{"compound": "Hf21TlSn3GeC14Sb10", "space_group": "R3, rhombohedral", "method": "DFT (r2SCAN)", "magnetic moment [μB/atom]": 0.00}
{"compound": "CrSi2", "space_group": "I4/mmm, tetragonal", "method": "DFT (LDA)", "magnetic moment [μB/atom]": 0.00}